HSE06 on r²SCAN+rVV10 geometries gives polar o-HfO₂ with 6.25% of the cations replaced by La and 1.56% of the O sites left vacant as compensation (coherent with the (001) plane of the polar phase at -1% biaxial strain, in its own most stable orientation, one SQS supercell (Hf₃₀La₂O₆₃)) (remark: not checked against measurements) a highest occupied energy level vs. that of the ferroelectric Pca2_1 film, aligned on the anions of 0.00 eV and a CBO with respect to the polar Pca21 film, aligned at the anions of 0.00 eV.